DFT results

- ZrTiSi2 [Pmc21]: PET-MAD-S 1.6 (machine-learned potential) atomic volume 16.4 Å^3/atom
- wurtzite MgTe [P63mc], Sb substituting for Te, 1 in 18: revTPSS total spin magnetic moment of the cell 1 μB, maximum local spin moment 0.234 μB